[PW91] alpha-NaAlO2 in R-3m: CBM effective mass = 0.41 m_0
[DFT-PBE] W2S3Te in Imm2 (remark: doubtful: the gap is so narrow that the bands may be inverted): CBM effective mass = 0.43 m_0
[DFT-PBE] CaZn3O4 in Pm: CBM effective mass = 0.22 m_0
[DFT-PBE] SrGeMoO6 in P312, -2.25% biaxial strain in the (11-20) plane, other dimensions held: CBM effective mass = 0.82 m_0
[DFT-r2SCAN] In2Al4P3As3 in Cm (remark: doubtful): CBM effective mass = 0.33 m_0
[r²SCAN+rVV10] NaH2As3O9 in P-1, -1% biaxial strain in the (001) plane: CBM effective mass = 0.51 m_0
[DFT-PBE] beta-Mn2V2O7 in C2/m, +3% biaxial strain in the (100) plane, other dimensions held (remark: doubtful): CBM effective mass = 1.42 m_0
[revPBE] LaTi2TaO8 in I-4m2: CBM effective mass = 1.10 m_0
[DFT-PBE] Ta3NbN4O4 in Cm, -2% biaxial strain in the (100) plane (remark: doubtful): CBM effective mass = 0.87 m_0
[DFT-PBE] AgAlO2 in R3m, at 1.5 GPa: CBM effective mass = 0.32 m_0
[GFN1-xTB (tight binding)] GeSi3 in P3m1, +3% biaxial strain in the (0001) plane, other dimensions held: CBM effective mass = 0.32 m_0
[WC] Si2N2O in Cmc2_1, +2% biaxial strain in the (100) plane: CBM effective mass = 0.51 m_0
[DFT-PBEsol] Cd2Zn2S3Se in P3m1, +1.2% uniaxial strain along [1-100]: CBM effective mass = 0.12 m_0
[DFT-PBE] ZnLa4HgSe8 in I-4, +2% biaxial strain in the (001) plane: CBM effective mass = 0.41 m_0
[DFT-r2SCAN] In2ScAlN4 in Cm, +2% uniaxial strain along [100], other dimensions held: CBM effective mass = 0.20 m_0
[DFT-PBEsol] CsLuHf2O6 in Amm2, at 1.5 GPa (remark: doubtful): CBM effective mass = 0.92 m_0
[BLYP] Al5P4As in R3m: CBM effective mass = 0.35 m_0
[DFT (LDA)] InB2N2P in Cm (remark: doubtful): CBM effective mass = 0.40 m_0
[DFT (LDA)] LuSiGeNbO8 in I-4m2 (remark: doubtful): CBM effective mass = 2.19 m_0
[DFT-PBE] CaSb2O6 in P-31m, on the lattice of PbSb2O6: CBM effective mass = 0.40 m_0
[DFT-PBE] InScAl4N6 in Cm: CBM effective mass = 0.30 m_0
[PW91] PbCaSn2O6 in P4/mmm: CBM effective mass = 0.23 m_0
[DFT-PBE] In2Ga3AlN6 in Cm, -1.2% biaxial strain in the (100) plane: CBM effective mass = 0.13 m_0
[DFT-PBEsol] Zn5STe4 in R3m, +2.4% biaxial strain in the (0001) plane, other dimensions held: CBM effective mass = 0.10 m_0
[mBJ] YSc2N3 in Immm (remark: doubtful): CBM effective mass = 0.33 m_0
[DFT (LDA)] Ga3AlN4 in Pm, at 16 GPa: CBM effective mass = 0.26 m_0
[r²SCAN+D3(BJ)] trigonal Se in P3_121, +1% uniaxial strain along [11-20]: CBM effective mass = 0.22 m_0
[DFT-PBEsol] LiC in Immm: CBM effective mass = 0.56 m_0
[DFT-PBEsol] TiSiC2 in P3m1, -0.75% biaxial strain in the (0001) plane (remark: doubtful): CBM effective mass = 0.27 m_0
[DFT-PBEsol] Mg6S5Se in P3m1, -1% biaxial strain in the (10-10) plane: CBM effective mass = 0.24 m_0
[DFT-PBEsol] Ga6PAs5 in P3m1: CBM effective mass = 0.04 m_0
[AM05] Sn3SiO8 in Pmmm, -1% biaxial strain in the (010) plane: CBM effective mass = 0.19 m_0